Simulation summary

Q: What does r²SCAN+rVV10 give for Nb3VCr2Co2 (Cmmm)?
A: The enthalpy of formation is 0.06 eV/atom.

Task: estimate the r²SCAN+SOC result for monoclinic Si3GeC4 (No. 8) (Cm configuration, 42% heteroatomic pairs) (remark: doubtful: it includes the strain energy of another functional's geometry).
Answer: enthalpy of formation -0.18 eV/atom

Q: What does r2SCAN give for HfNbCrN3 (C2/c)?
A: The enthalpy of formation is -1.25 eV/atom.

Task: estimate the r2SCAN result for trigonal In2PdAu3Sn3 (No. 156).
Answer: enthalpy of formation -0.19 eV/atom